GaNiO3 (R-3) was studied in DFT (PBE) (remark: not the ground state; doubtful: it includes the strain energy of another functional's geometry), where its ΔEf equals -1.17 eV/atom.
Within r2SCAN meta-GGA, GaGe (I-4m2) is found to have a ΔEf of 0.24 eV/atom.
VNb2MoSi8 (P4/mmm) was studied in PET-OMat-S (machine-learned potential), where its ΔEf equals -0.43 eV/atom.
K4CrPtF12 (R-3m) was studied in r2SCAN meta-GGA (remark: doubtful: it includes the strain energy of another functional's geometry), where its ΔEf equals -2.67 eV/atom.
Within PET-OMat-S (machine-learned potential), HfSi3C2Ge2 (P3m1) (remark: doubtful: it includes the strain energy of another functional's geometry) is found to have a ΔEf of 0.12 eV/atom.
Within DFT (PBE), Zn2SSe (P-4m2) is found to have a ΔEf of -0.79 eV/atom.
TaNiSi (F-43m) was studied in MACE-MPA-0 (machine-learned potential), where its ΔEf equals -0.36 eV/atom.
Within LAK, Sn2SiC (Cm) (remark: doubtful: it includes the strain energy of another functional's geometry) is found to have a ΔEf of 0.54 eV/atom.